[r2SCAN meta-GGA] ZrNi2Ga/GaN(0001) Schottky contact: interface energy = 0.93 J/m²
[r2SCAN meta-GGA] LuSi/CdSe(0001) Schottky contact: interface energy = -1.08 J/m²
[r2SCAN+rVV10] ZrNi3(10-10)/AlGaAs2(100) [zincblende (110)] stack (remark: this method failed a lab check: work of separation): work of separation = 2.59 J/m²
[dielectric-dependent PBE0] amorphous SiZnO3/InGaAs2 (remark: a learned potential made the glass; this method failed its lab check): calculated insulator gap = 6.405 eV